First-principles data

crystal; space group; functional; result
LaPd3Ga2; No. 191; r2SCAN; "magnitude of e²qQ/h at the Pd site 62.0 MHz; highest-frequency Pd NQR line 17.3 MHz; gallium electric field gradient (Vzz) -8.00 ×10²¹ V/m²; EFG asymmetry (Ga) 0.00; magnitude of e²qQ/h at the Ga site 33.1 MHz; highest-frequency Ga NQR line 16.5 MHz"
LiBa2As2; C2/m; r2SCAN+rVV10; "formation energy relative to the convex hull 51 meV atom⁻¹; cohesive energy (E_coh) 3.63 eV atom⁻¹; crystal density 4.94 g cm⁻³"
Ti2SnS4; No. 12; r2SCAN; "reflectivity at 450 nm 25 %; reflectivity at 550 nm 38 %; reflectivity at 633 nm 38 %; reflectivity at 650 nm 38 %"
CaRhGa; No. 62; r2SCAN; "number of 4d electrons per rhodium atom in filled states 8.6; rhodium 4d band centre (filled states only, Fermi level at zero) -2.27 eV; number of 4s electrons per gallium atom in filled states 1.4; gallium 4s band centre (filled states only, Fermi level at zero) -6.61 eV; number of 4p electrons per gallium atom in filled states 2.4; gallium 4p band centre (filled states only, Fermi level at zero) -2.62 eV"